[r²SCAN] monoclinic HfO2 in P21/c, interstitial H next to interstitial H, net spin 1 μB at charge -1 and 0 μB at charge -2, in a metastable form at charge -2 (remark: one charge is never the lowest (negative U); the pair isn't bound at some charges; one vibration describes it poorly; the carrier changes its orbital on the way; such barriers missed their lab check, and real ones can be far lower): electron capture barrier from Marcus theory (initial charge state -1) = 0.05 eV
[LAK on r²SCAN geometries] amorphous mixed oxide of indium, gallium and zinc in the atomic proportions 10:1:1, In atom (bonded to 6 O; 3.39 Å from the defect) at interstitial H (charge +1; as a hydroxyl; nearest metals In at 2.5 Å, In at 2.7 Å, Ga at 2.7 Å, In at 2.8 Å and In at 2.9 Å) (remark: such values missed their lab check, which had only other elements; a learned potential made the glass; includes a lasting rearrangement of the glass): ¹¹⁵In quadrupolar coupling constant C_Q = -120 MHz
[HISS] V_O defect in the interface region of a-SiO2 on a-InGaZnO4, 2.2 Å into the amorphous InGaZnO4 from interface 1, total charge 0, reaction: the O vacancy + H2 → 2 H on its cations (remark: one path at one site in one model; may include a change elsewhere in the stack; not checked against measurements): formation energy of the initial state from the neutral site and gas-phase H2 = 0.39 eV, TS energy referenced to the separated reactants, neutral site and gas-phase H2 = 1.20 eV, relative energy of the final state (zero: separated neutral site and H2 gas molecule) = 0.31 eV
[r²SCAN] Mo5As4 in I4/m, No. 87, crystal structure from r2SCAN: average Fermi velocity = 4.35 ×10⁵ m/s
[r²SCAN-D4//ωB97X-D3(BJ)] the gas-phase ion-pair formation e⁻ + WCl5(SH) → WCl5⁺ + SH⁻ + e⁻ (remark: not checked against measurements): minimum energy thermochemically required for the reaction at 0 K = 7.73 eV
[rev-vdW-DF2//r²SCAN+rVV10] a-Si3N4 with 4.3 NH2/nm² and 4.3 NH/nm², reaction [C8H17O3P]H* + RuO4 → [C8H17O3P]ORuO2(OH)* at a full inhibitor layer of octylphosphonic acid (bound by OctPO3H2 + NH2* → PC8H18O3* + NH3; 4.3 per nm²), supercell area of 1.16 nm² (remark: not checked against measurements; its edge-sharing tetrahedra may be unusually reactive; one patch of a glass that a learned potential made; the slab has a lower form): ETS − E(separated reactants) = 0.68 eV, surface reaction barrier starting from the adsorbed state = 0.97 eV, adsorbed-product state energy with respect to the isolated reactants = -1.19 eV
[r²SCAN + Boltzmann transport] YRh2Si2 in I4/mmm (remark: this method missed its lab check): phonon-limited electrical resistivity along a at 673 K = 57.3 μΩ cm, phonon-limited electrical resistivity along c at 673 K = 27.3 μΩ cm, phonon-limited electrical resistivity at 673 K, averaged over directions = 41.9 μΩ cm
[HSE06 ΔSCF on r²SCAN+rVV10 geometries] α-cristobalite SiO2(101) with 4.9 single silanols per nm², C atom (in C4H9AlO; bonded to 3 H and C; one of 2 alike) of the adsorbed product of the step O-AlMe(OiPr)* + H → O-AlMe(OCMe2)* + H2 (earlier: AlMe2(OiPr) monomer binds at O-H and loses Me as CH4), coverage 0.61 per nm² (remark: not checked against measurements; the product may have lower forms): ΔEB(C 1s) vs. C bonded to 3 H and C in AlMe2(OiPr)(g) = -0.32 eV
[r²SCAN] amorphous form of InGaZnO4, Ga atom (bonded to 5 O; to 4 O without the defect; 3.48 Å from the defect) at an O vacancy (charge +2; the missing O was bonded to 1 In and 3 Zn; nearest metals Zn at 2.0 Å, In at 2.2 Å, Zn at 2.4 Å, Zn at 2.7 Å and Zn at 3.3 Å) (remark: not checked against measurements; a learned potential made the glass; includes a lasting rearrangement of the glass; without the cell's charged background, about 0.2 eV higher per unit of positive charge; with the core hole its sign may differ): initial-state Ga 1s core-level binding energy shift relative to the Ga average in the defect-free film = -0.12 eV, defect-induced initial-state shift in the Ga 1s binding energy of the same atom = 0.12 eV
[PBEsol on r²SCAN geometries] NiAl in Pm-3m, No. 221, cobalt-for-nickel substitution (Co_Ni), chemical potentials bounded by the elemental phases or spontaneous vacancy formation, competing compounds not considered (remark: not checked against measurements): Co impurity formation energy in the Ni-rich limit, referenced to bulk Co = 0.20 eV, Co impurity formation energy in the Al-rich limit, referenced to bulk Co = -0.91 eV
[ωB97M-V//ωB97X-D3(BJ)] gaseous HfCp2(OMe)2, name: bis(cyclopentadienyl)dimethoxohafnium (remark: more diffuse functions might bind the anion more; the ion is at best metastable): Hf 5d weight in the excess-electron MO of the relaxed anion = 49 %, C 2p weight in the excess-electron MO of the relaxed anion = 34 %, O 2p weight in the excess-electron MO of the relaxed anion = 5 %, portion of the geometry-optimised anion's extra-electron orbital falling outside the shells occupied in the free atoms = 7 %, r.m.s. radius of the attached electron's orbital in the geometry-optimised anion = 2.1 Å
[harmonic transition-state theory on rev-vdW-DF2] surface dissociation step CHC* + * → C2* + H* on Ni/Si-terminated NiSi(111) (remark: this method missed its lab check on barriers; the surface itself rearranges): log10(k1/s⁻¹), forward step, T = 200 °C = 4.4, log10(k1/s⁻¹), forward step, T = 300 °C = 6.0, log10(k1/s⁻¹), forward step, T = 400 °C = 7.2, log10 of the reverse rate constant in s⁻¹ at 300 °C, per site at unit coverages = 5.1
[DD-RSH-CAM] β-Ga2O3 in C2/m, Sr on Ga's site, on the 4i site with 6 O neighbours at a mean 2.00 Å (remark: a lower state may be missing; this method missed its lab check on levels): PL FWHM (300 K, electron capture, initial charge 0) = 0.73 eV
[r²SCAN-D4/SMD//B3LYP-D4 with 12 explicit outer waters] the aqueous equilibrium [Mn(H2O)6]³⁺ + NH3 ⇌ [Mn(NH3)(H2O)5]³⁺ + H2O (remark: the same calculation in ωB97M-V/SMD missed its lab check; the method's mean absolute error on like measurements is 1.9 log units): binding constant expressed as log10 K at 25 °C = 6.0
[TASK on r²SCAN geometries] 4H-SiC (P63mc) with P on 0.781% of the C sites (3.8×10²⁰ cm⁻³), periodic array of neutral dopants, site beside 4 Si (quasi-cubic), at the undoped r2SCAN lattice, site symmetry 3m, no spin-orbit coupling (remark: not checked against measurements; another form is close in energy, and other methods may prefer it): host-core-aligned shift of the valence band maximum (VBM) with doping = -0.003 eV, Bloch character retained by the valence band edge = 99 %, P character at the top of the valence band = 0.6 %, dopant-induced CB edge shift (host-core reference) = -0.050 eV, fraction of spectral weight preserved at the conduction band edge = 92 %, atom-projected weight of P at the conduction band edge EC = 1.5 %
[r²SCAN] AuAl2 in Fm-3m, No. 225, H_i diffusion, rate-limiting transition state for 3D diffusion, H with 2 Al and 2 Au neighbors: Bader charge on H = -0.61 e, QTAIM atomic basin volume of H = 6.5 Å^3
[ωB97M-V/SMD//B3LYP-D4] second transition state in the aqueous cleavage of the Si-Si bond of Si(OH)3-SiH3 (a cluster model of silicon) by F⁻, 6 further explicit waters, etchant at 1 mol/L, associative path; at this point: Si-Si breaks: Wiberg bond order between the central Si and the leaving Si = 0.24, intrinsic atomic orbital (IAO) charge on the Si center = 1.90 e, q_IAO(leaving Si) = -0.26 e
[r²SCAN-D4/SMD//B3LYP-D4] aqueous cleavage of the Si-O bond of Si(OH)3-OB(OH)3⁻ (a cluster model of borosilicate glass) by water (helped by H3PO4), associative pathway, 3 additional explicit waters, etchant concentration 1 mol/L (remark: this method missed its lab check): activation free energy at 25 °C (largest rise from the reactants or any earlier minimum) = 72.5 kJ mol⁻¹, log10 of the per-bond transition state theory rate in s⁻¹ at 25 °C in 1 M etchant = 0.1
[r²SCAN] interstitial H in the coincidence interface between Ta-terminated WC-type TaN(0001) and Si-terminated CoSi2(111), one impurity atom per 0.86 nm², near-coincidence match of 7:12 surface cells, in-plane rotation 10.9°, misfit accommodated by straining TaN -2.2% and -2.2% (remark: not checked against measurements; an idealized interface, with no sites tried inside the TaN): E_seg at the most stable site, relative to a bulk CoSi2 interstitial site (negative = bound) = -1.26 eV
[r²SCAN] Al_Mo in a-MoN, mean value over the sites sampled (remark: not checked against measurements; a learned potential made the glass): substitutional defect formation energy (bulk Al and bulk Mo reservoirs) = -0.47 eV
[harmonic transition-state theory on optB88-vdW//rev-vdW-DF2] H-transfer step from adsorbed AlH3Cl to the Cu(111) surface, AlH3Cl* → AlH2Cl* + H* (remark: the same calculation in rev-vdW-DF2 missed its lab check on barriers): log10(k1/s⁻¹), forward step, T = 200 °C = 11.9, log10(k1/s⁻¹), forward step, T = 300 °C = 12.1, log10(k1/s⁻¹), forward step, T = 400 °C = 12.2, log10 of the reverse rate constant in s⁻¹ at 300 °C, per site at unit coverages = 11.7
[RPBE] diffusion of the Si self-interstitial along the Σ11 (113)[1-10] symmetric tilt grain boundary in fluorite CoSi2 (remark: not checked against measurements; may depend on the cell's width; the defect's lowest form includes an antisite, and might come apart): minimum migration barrier over directions, relative to the bulk value = -1.49 eV, migration barrier in the easiest direction minus the bulk's, plus the segregation energy = -1.86 eV
[ωB97X-D3(BJ)] gaseous MnCl(CO)2⁻, quartet, anion of: dicarbonylchloromanganese (remark: a ground state's spin is unsure): distance between the manganese and chlorine atoms = 2.278 Å, distance from the manganese centre to a ligand carbon atom = 1.908 Å, angle subtended at Mn by two C atoms = 76 °, C-Mn-Cl bond angle = 142 °
[harmonic transition-state theory on rev-vdW-DF2] Mo(NH2)Br2* dissociation to Mo(NH)Br2* and H* on the Mo/N termination of β-Mo2N(001) (remark: this method missed its lab check on barriers): log10(k1/s⁻¹), forward step, T = 200 °C = 0.7, log10(k1/s⁻¹), forward step, T = 300 °C = 3.0, log10(k1/s⁻¹), forward step, T = 400 °C = 4.6, log10 of the reverse rate constant in s⁻¹ at 300 °C, per site at unit coverages = 1.3
[r²SCAN + T-matrix and Boltzmann transport] 3C-SiC in F-43m, No. 216, gold-for-carbon substitution (Au_C), q = +3, defect density 1×10²⁰ cm⁻³, without phonon-carrier scattering (remark: this method missed its lab check on dopants that give free carriers; the defect's scattering is probably a little low): κL at 200 K = 186 W m⁻¹ K⁻¹, κL at 400 K = 137 W m⁻¹ K⁻¹, κL at 600 K = 106 W m⁻¹ K⁻¹
[r²SCAN+rVV10] wurtzite AlN with Sc on 16.7% of the cation sites, (0001) film at +2% biaxial strain, one quasi-random Al40Sc8N48 cell (remark: this method missed its lab check): ε∞ perpendicular to c = 4.64, ε∞,∥ = 4.85
[HSE06 on r²SCAN+rVV10 geometries] polar orthorhombic HfO2 (space group 29) with cation-site Ba at 3.12% and compensating O vacancies on 1.56% of the O sublattice, (001) layer, -2% biaxial strain, one quasi-random Hf31BaO63 structure, lowest polarization-inversion path found with no constraint on the path, 32 formula units: calculated bandgap (at the transition state) = 5.65 eV
[RPBE ΔSCF on r²SCAN+rVV10 geometries] (0001) surface of ruthenium with every fcc hollow occupied by one hydrogen atom, surface Ru atom (bonded to 3 H and 9 Ru, and to O of the adsorbate; 0.1 Å above the adsorbate-free surface's top heavy atom; one of 2 alike) beside intact adsorbed RuO4, coverage = 0.99/nm2 (remark: its lab check passed, but had no case like this; at best metastable, as a reacted form is lower): Ru 3d5/2 binding energy (referenced to the Fermi level, calibrated to one measured line) = 279.98 eV, Ru 3d5/2 relative binding energy (substrate line set to zero) = -0.02 eV
[r²SCAN ΔSCF on r²SCAN+rVV10 geometries] pristine TiN(100), Si atom (bonded to O and 3 C) of intact adsorbed SiMe3(OMe), coverage = 0.86/nm2 (remark: its lab check passed, but had no case like this; the hole is probably overscreened in this small cell): Si 2p3/2 binding energy (referenced to the Fermi level, calibrated to one measured line) = 102.92 eV
[ωB97M-V/SMD//B3LYP-D4] the aqueous cleavage of the Si-N bond of Si(NH2)3-NH2 (a cluster model of silicon nitride) by HF with HCl, 3 further explicit waters, etchant at 1 mol/L, its parts already together, associative path (remark: this method missed its lab check; the change with temperature is unreliable; ωB97M-V's Si-N barriers are far below those from measured etch rates): activation free energy at 80 °C (largest rise from the reactants or any earlier minimum) = 39.4 kJ mol⁻¹, lg(k/s⁻¹) per bond from Eyring theory at 80 °C and c(preassociated etchant) = 1 mol/L = 7.0
[transition-state theory with Eckart tunneling on PBE0-D3(BJ)//ωB97X-D3(BJ)] gas-phase reaction Si(OCH3)3(CH2CH2CH3) + cyclo[OSiH2OSiH2OSiH2OSiH2] → Si(OCH3)2(CH2CH2CH3)(OSiH2OSiH2OSiH2OSiH2OCH3), second reactant: a molecular model of a siloxane ring of four Si; surface modeled: silica (remark: not checked against measurements): common logarithm of the high-pressure limiting rate coefficient in cm³ molecule⁻¹ s⁻¹ at 100 °C = -29.4, common logarithm of the high-pressure limiting rate coefficient in cm³ molecule⁻¹ s⁻¹ at 200 °C = -26.9, common logarithm of the high-pressure limiting rate coefficient in cm³ molecule⁻¹ s⁻¹ at 300 °C = -25.2, common logarithm of the high-pressure limiting rate coefficient in cm³ molecule⁻¹ s⁻¹ at 400 °C = -24.0
[r²SCAN] Ni3Al in Pm-3m, No. 221, fluorine interstitial (F_i), p(F2) = 1 bar, compound formation neglected (remark: not checked against measurements; run without spin, though r2SCAN would give the crystal moments): base-10 logarithm of the solid solubility of fluorine at 100 °C in atoms per matrix atom = -14.9, base-10 logarithm of the solid solubility of fluorine at 400 °C in atoms per matrix atom = -10.2, base-10 logarithm of the solid solubility of fluorine at 800 °C in atoms per matrix atom = -7.9